DFT results

| formula | symmetry | system | method | result | experiment |
|---|---|---|---|---|---|
| Sr(N3)2 | Fddd | wavelength: 589 | HSE06 with independent particles | absorption coefficient α at λ = 589 nm from the HSE06 band structure 0 per μm; HSE06 high-frequency dielectric constant in the independent-particle approximation 3.37; Abbe number ν_d calculated with HSE06 bands 26.2 | - |
| rutile TiO2 | P4_2/mnm | wavelength: 589 | HSE06 with independent particles | absorption coefficient α at λ = 589 nm from the HSE06 band structure 0 per μm; HSE06 high-frequency dielectric constant in the independent-particle approximation 5.47; Abbe number ν_d calculated with HSE06 bands 17.8 | electronic permittivity = 7 (rutile, single crystal, direction not clearly stated) |
| ilmenite-type LiNbO3 | - | wavelength: 589 | HSE06 with independent particles | absorption coefficient α at λ = 589 nm from the HSE06 band structure 0 per μm; HSE06 high-frequency dielectric constant in the independent-particle approximation 4.12; Abbe number ν_d calculated with HSE06 bands 35.0 | LiNbO3 (R3c): electronic permittivity = 4.5 (single crystal, at 1060 nm, square of refractive index at 1.06 um) |
| Ta2O5 | Pmmn | wavelength: 589 | HSE06 with independent particles | absorption coefficient α at λ = 589 nm from the HSE06 band structure 0 per μm; HSE06 high-frequency dielectric constant in the independent-particle approximation 4.09; Abbe number ν_d calculated with HSE06 bands 26.8 | Ta2O5 (phase not stated): electronic permittivity = 4.84 (refractive index squared) |
| thortveitite-type In2Si2O7 | - | wavelength: 589 | HSE06 with independent particles | absorption coefficient α at λ = 589 nm from the HSE06 band structure 0 per μm; HSE06 high-frequency dielectric constant in the independent-particle approximation 2.95; Abbe number ν_d calculated with HSE06 bands 56.4 | - |
| SrGaAsO | P6_3mc | wavelength: 589 | HSE06 with independent particles | absorption coefficient α at λ = 589 nm from the HSE06 band structure 0 per μm; HSE06 high-frequency dielectric constant in the independent-particle approximation 6.41 | - |